Simulation summary

Task: estimate the r2SCAN result for the (10-10) facet of hexagonal Sc₂Mn₃Ge in P6₃/mmc (4.2 Å thick) (remark: doubtful).
Answer: work function 3.27 eV

Q: What does r2SCAN give for neutral antisite gallium on the arsenic sublattice (site 4 of 4) in trigonal ordered Ga₀.₂₅Al₀.₇₅As in P3m1 (32-atom supercell, elemental reference states) (remark: doubtful)?
A: The formation energy is 3.08 eV.

Q: What does SevenNet-l3i5 (machine-learned potential) give for tetragonal Pd₂CoNiGe₂ in P-4m2?
A: The energy of mixing from PdNiGe and PdCoGe in the P4/nmm structure is -11.27 meV/atom.

Task: estimate the HISS result for Nb substituting for Mg in AlB2-type MgB2 in P6/mmm (1 in 8).
Answer: density of states within about 0.4 eV of the Fermi level 0.179 states/eV per atom

Task: estimate the r2SCAN result for the (10-10) facet of trigonal CsKNa₂Te₂ in P-3m1 (9.3 Å thick).
Answer: calculated band gap 1.66 eV

Task: estimate the LC-ωPBE result for TiZrS4 in C2/c.
Answer: onset of strong absorption (10 per μm) 6.414 eV, reflectance at 589 nm 16.85 %, refractive index at 589 nm 2.392, extinction coefficient at 589 nm 0.000, refractive index at 193 nm 3.763 and extinction coefficient at 193 nm 0.145

Task: estimate the PBEsol result for the (110) facet of tetragonal ScAg₄ in I4/m (13.8 Å thick).
Answer: work function 4.38 eV

Task: estimate the HSE06 result for the (110) surface of Ta5Ru3 in P4/mmm (11.2 Å film).
Answer: density of states within about 0.2 eV of the Fermi level 0.522 states/eV per atom

Task: estimate the PBEsol result for hafnium incorporated on the titanium sublattice (next to 3 C) in rhombohedral Ti₅Al₂C₂N in R-3m (site fraction 1/20).
Answer: density of states within about 0.4 eV of the Fermi level 0.383 states/eV per atom

Q: What does PBEsol give for the (010) facet of orthorhombic Sr₂Au₂Sb in Immm (9.9 Å thick) (remark: doubtful)?
A: The density of states within about 0.2 eV of the Fermi level is 0.449 states/eV per atom.

Task: estimate the HSE06 result for the (010) surface of CaHOF in Pmn21 (11.1 Å film).
Answer: electron affinity 1.27 eV

Task: estimate the r2SCAN result for the (010) facet of orthorhombic Ti₆CoCu₅ in Cmm2 (12.9 Å thick).
Answer: density of states within about 0.2 eV of the Fermi level 0.670 states/eV per atom